DFT results

GGA-PBE run on SnMg2SiN4 [I-4, No. 82], (100) plane strained biaxially by +1.5%, remaining dimensions unchanged finished: strain energy = 5.279 meV/atom, direction-averaged in-plane stress σip (positive for tension) = 4.556 GPa
PET-OMat-S (machine-learned potential) run on Mn2SiTeO7 [Cm], -2.4% biaxial strain in the (001) plane, other dimensions held finished: strain energy = 9.465 meV/atom, direction-averaged in-plane stress σip (positive for tension) = -5.400 GPa
GGA-PBE run on PtZrSi [Pnma, No. 62], shear strain of +3.6% between the [001] and [010] directions finished: strain energy = 7.394 meV/atom, stress in shear = 3.971 GPa
GGA-PBEsol run on SnSiO4 [Cmmm, No. 65], +2.4% biaxial strain parallel to (010) finished: strain energy = 23.68 meV/atom, direction-averaged in-plane stress σip (positive for tension) = 15.36 GPa
PET-OMat-S (machine-learned potential) run on PdBe5 [F-43m, No. 216], -0.5% biaxial strain parallel to (110) finished: strain energy = 0.504 meV/atom, direction-averaged in-plane stress σip (positive for tension) = -1.819 GPa
PET-OMat-S (machine-learned potential) run on Cd3Pb3S2Se4 [P4mm, No. 99], +0.8% biaxial strain parallel to (110) finished: strain energy = 1.118 meV/atom, direction-averaged in-plane stress σip (positive for tension) = 0.836 GPa
MACE-MPA-0 (machine-learned potential) run on GaLi3 [Fm-3m, No. 225], +0.5% strain applied along the [111] axis finished: strain energy = 0.072 meV/atom, uniaxial tensile stress (negative in compression) = 0.281 GPa
EAM (force field) run on CuAl [P-6m2, No. 187], +2.4% biaxial strain parallel to (0001) (remark: doubtful: it relaxed to a cell whose proportions differ from the given one's by over 8%) finished: strain energy = 7.659 meV/atom, direction-averaged in-plane stress σip (positive for tension) = 3.527 GPa